With r²SCAN, we obtain for S_Ni at the NiSi₂(111) (Si-terminated)/TiN(111) (N-terminated) coincidence interface (substituting on the most open Ni site, one solute atom per 0.88 nm², matched at 7:12 surface cells, rotated by 10.9°, TiN strained by -2.8% and -2.8%) (remark: not checked against measurements; an idealized interface, with no sites tried inside the TiN) an energy of the segregated solute minus that of the solute on a substitutional site in bulk NiSi₂ of -3.48 eV.
With optB88-vdW//rev-vdW-DF2, we obtain for AlI₃ on the Al/Ir-terminated (110) surface of IrAl at an initial PF₃ coverage of 2.9 nm⁻² (1.02 nm² cell) (remark: the same calculation in rev-vdW-DF2 missed its lab check on clean surfaces; an adsorbed state may be short-lived; it may split as it lands) a ΔE_ads relative to the clean surface (positive = weaker adsorption) of 0.48 eV.
Calculations on an N atom (in C8H19N2OW; bonded to C and W, and to Ga of the surface) of the adsorbed product of the step O-W(NtBu)2(NMe2)* + H2O → O-W(NtBu)2(OH)* + HNMe2 (earlier: W(NtBu)2(NMe2)2 binds at O-H and loses NMe2 as HNMe2) on OH-terminated amorphous InGaZnO₄ (6.9 OH nm⁻²) (coverage 0.86 per nm²) with PBEsol ΔSCF on r2SCAN+rVV10 geometries (remark: its lab check passed, but had no case like this; one small patch, and a learned potential made the glass; the surface is metastable, as it has a lower form; the product may have lower forms) yield a binding energy Eb of the nitrogen 1s level with respect to the vacuum level of the surface without adsorbates (calibrated to one measured line) of 402.26 eV.
With r²SCAN, we obtain for an In atom (bonded to 4 O and 1 H; to 5 O without the defect; 1.84 Å from the defect) at an O vacancy holding one H (charge +1; as H on metal; the missing O was bonded to 2 In and 2 Zn; nearest metals Zn at 1.8 Å, In at 2.0 Å, In at 2.5 Å, Zn at 2.7 Å and In at 3.5 Å) in In-Ga-Zn oxide (amorphous, 2:1:3 metal atomic ratio) (remark: such values missed their lab check, which had only other elements; a learned potential made the glass) a ¹¹⁵In C_Q of 172 MHz and a quadrupolar asymmetry of 0.59.
With HISS + one-dimensional multiphonon theory with HSE06 coupling, we obtain for the carbon–hydrogen complex (C_O–Hᵢ) in alpha-alumina [R3̄c] (net spin 1 μB at charge 0 and 0 μB at charge -1) (remark: from an extrapolated curve; other routes probably dominate; depends on where the coupling is taken; such values missed their lab check badly, and real capture can be far faster) a hole capture cross-section σp at room temperature via direct multiphonon emission, defect charge q = -1 before capture of 1.3e-23 cm².
With r²SCAN, we obtain for Ba,Mo-codoped polar orthorhombic HfO₂ (Pca2₁) with 3.12% Ba and 3.12% Mo on the cation sites (stress-free, one quasi-random Hf30BaMoO64 cell, single domain, axis 1 the long one and 3 along the polarization as counted from fluorite) (remark: not checked against measurements) an elastic stiffness coefficient c11 (Voigt notation) of 275 GPa, an elastic stiffness coefficient c22 (Voigt notation) of 375 GPa, an elastic stiffness coefficient c33 (Voigt notation) of 364 GPa, an elastic stiffness coefficient c23 (Voigt notation) of 126 GPa, an elastic stiffness coefficient c13 (Voigt notation) of 75 GPa and an elastic stiffness coefficient c12 (Voigt notation) of 109 GPa.
With HSE06, we obtain for Sc on Zr's site next to a vacancy of O in monoclinic ZrO2 [P21/c] (charge 0, spin 1/2, on the O site with 3 Zr at a mean 2.09 Å, about C1 symmetry, nucleus: Zr with 6 O at 2.04 to 2.26 Å, with the most spin) an integrated spin magnetization in the atom's Voronoi volume of 0.315 electrons, a s contribution to the site's PAW-sphere spin magnetisation of 0.029 electrons, a Np↑ − Np↓ in the atom's PAW sphere of 0.007 electrons, a d-projected spin magnetization within the atom's PAW sphere of 0.123 electrons and an atomic f spin population ρf (PAW sphere) of 0.001 electrons.
Calculations on the band of the Si-O stretch of OH bonded to Si (one mode per cell) at the reacting site after the step O-H* + Ir(EtCp)(cod) → O-Ir(cod)* + EtCpH (cod = 1,5-cyclooctadiene) on α-cristobalite SiO2(101) with 4.9 single silanols per nm² (1.6 nm² cell) with r2SCAN+rVV10 (remark: such values missed their lab check in r2SCAN+rVV10; the product may have lower forms) yield a harmonic vibrational frequency of 925 1/cm and a harmonic wavenumber ν̃ of the deuterated analogue (D instead of H) of 927 1/cm.
Calculations on the band of the Al-N stretch of NH2 bonded to Al (mixed with the motion of the slab's own bonds; 5 modes per cell) at the reacting site before the step N-H* + N-Hf(NH2)3* → (N)2Hf(NH2)2* + NH3 (earlier: HfCl4 binds at N-H and loses Cl as HCl, then NH3 replaces the grafted group's Cl with NH2, releasing HCl (three times)) on AlN(101̄0) surface with each top-layer Al capped by one NH₂ and each top-layer N by one H (0.9 nm² cell) with rev-vdW-DF2 (remark: not checked against measurements) yield an absolute IR intensity A per cell (E-field perpendicular to the surface) of 66 km/mol.
With r²SCAN, we obtain for an O atom (bonded to 2 In and 2 Zn; 3.19 Å from the defect) at interstitial H (charge -1; as H on metal; nearest metals Zn at 1.6 Å, Ga at 1.8 Å, In at 3.1 Å, In at 3.3 Å and In at 3.3 Å) in In-Ga-Zn oxide (amorphous, 3:1:1 metal atomic ratio) (remark: such values missed their lab check; a learned potential made the glass; usually not the lowest form at this charge; the sign means little, as η is near 1) a ¹⁷O quadrupolar coupling constant C_Q of 3.10 MHz and a quadrupolar asymmetry of 0.98.
With CCSD(T)//ωB97X-D3(BJ), we obtain for the protonolysis reaction VOCl₃(g) + H₂O₂(g) → VO(OOH)Cl₂(g) + HCl(g) (remark: the same calculation in ωB97M-V missed its lab check on activation energies; its basis overbinds saddles with such heavy atoms, so the barrier is probably too low) an enthalpic barrier at 298 K from infinitely separated reactants along the singlet reaction path of 44.5 kJ/mol.
Calculations on substitutional tellurium on the carbon site in 4H-silicon carbide [P6₃mc] (4H polytype, quasi-cubic (k) C site, neutral) with PBEsol (partly with r2SCAN force constants) + T-matrix (remark: not checked against measurements; from a small supercell, whose images affect the defect strongly) yield a lowest resonant phonon-scattering frequency, sharp or broad, from the scattering phase shifts of 2.8 THz.